Formula; Space group; System; Theory; Defect formation energy [eV]
L12 TiCo3; Pm-3m; neutral Co vacancy, Co-rich; r2SCAN; 1.61
GeSi3; P-4m2; neutral Ge-site vacancy, Ge-rich; r2SCAN; 3.99
In2Ca3Si3O12; Ia-3d; neutral In-site vacancy, In-rich; r2SCAN; 10.16
fresnoite (TiBa2Si2O8); -; neutral O-site vacancy, site 4c at 0.37 0.87 0.79, O-rich; r2SCAN; 5.73
Sn3Pt2; P6_3/mmc; neutral Pt-site vacancy, Pt-rich; r2SCAN; 1.84
In2TeS2; I4_1md; neutral S-site vacancy, S-rich; r2SCAN+rVV10; 2.02
Cu4O3; I4_1/amd; neutral Cu-site vacancy, site 8d at 0 0 0.5, Cu-rich; r2SCAN; 1.07
BaGeTeO6; P-6c2; neutral Ba-site vacancy, Ba-rich; r2SCAN; 12.91
SnFe6Sc12; Im-3; neutral Fe-site vacancy, Fe-rich; r2SCAN; -0.20
Mo2Se3S; P3m1; neutral S-site vacancy, S-rich; r2SCAN+rVV10; 3.43
Cu8BaP4; I4/m; neutral Cu-site vacancy, site 8h at 0.01 0.37 0, Cu-rich; r2SCAN; 0.56
antiperovskite InDy3N; -; neutral Dy-site vacancy, Dy-rich; r2SCAN; 1.90
Ag3PSe4; Pmn2_1; neutral Se-site vacancy, site 2a at 0 0.81 0.07, Se-rich; r2SCAN; 1.03
TiMg4N4; P-1; neutral N-site vacancy, site 2i at 0.34 0.32 0.53, N-rich; r2SCAN; 3.56
Cu16Mg6Si7; Fm-3m; neutral Mg-site vacancy, Mg-rich; r2SCAN; 1.46
wolframite-type TaGaO4; -; neutral O-site vacancy, site 4g at 0.27 0.39 0.42, O-rich; r2SCAN; 5.71
W2BaTeO9; P2_1; neutral W-site vacancy, site 2a at 0.28 0.52 0.26, W-rich; r2SCAN; 12.35
LaZn13; Fm-3c; neutral Zn vacancy, site 8b at 0 0 0, Zn-rich; r2SCAN; -0.22
WIn6O12; R-3; neutral W-site vacancy, W-rich; r2SCAN; 14.59
Pt4SrP6; C2/c; neutral Pt-site vacancy, site 4a at 0 0 0, Pt-rich; r2SCAN; 2.64
LiPr2C2N4F3; C2/c; neutral Li-site vacancy, Li-rich; r2SCAN; 4.16
Sr2Sc2(B2O5)(BO3)2; P-1; neutral Sr vacancy, Sr-rich; r2SCAN; 10.31
La3Ni2O7; Cmcm; neutral O vacancy, site 4c at 0 0.69 0.25, O-rich; r2SCAN+U; 2.04
ScY3O6; R-3; neutral Sc-site vacancy, site 3a at 0 0 0, Sc-rich; r2SCAN; 14.25